Calculated properties

Q: What does HSE06 on r2SCAN geometries give for an In atom (bonded to 7 O; to 5 O without the defect; 3.30 Å from the defect) at interstitial H (charge -1; as a hydroxyl; nearest metals Ga at 2.5 Å, In at 2.7 Å, In at 3.0 Å, In at 3.0 Å and In at 3.3 Å) in amorphous 3:1:1 indium-gallium-zinc oxide (remark: such values missed their lab check, which had only other elements; a learned potential made the glass; it may ionize in a larger cell; metals trap two of the electrons, and in HSE06 such forms are almost never as stable as charge +1; includes a lasting rearrangement of the glass; the sign means little, as η is near 1)?
A: The ¹¹⁵In quadrupole coupling C_Q (eQV_zz/h) is -242 MHz.

Task: estimate the LAK on r2SCAN geometries result for an In atom (with a share of the trapped electrons; neighbours O at 2.13, 2.17, 2.20 and 2.63 Å; nearest metal In at 2.92 Å; 4.36 Å from the defect) at interstitial H (charge -1; as a hydroxyl; nearest metals Ga at 2.4 Å, Zn at 2.6 Å, In at 2.8 Å, In at 2.9 Å and Ga at 3.2 Å) in amorphous 1:4:1 indium-gallium-zinc oxide (remark: such values missed their lab check, which had only other elements; a learned potential made the glass; metals trap two of the electrons, and in HSE06 such forms are almost never as stable as charge +1).
Answer: ¹¹⁵In quadrupole coupling C_Q (eQV_zz/h) -284 MHz and electric field gradient asymmetry parameter 0.53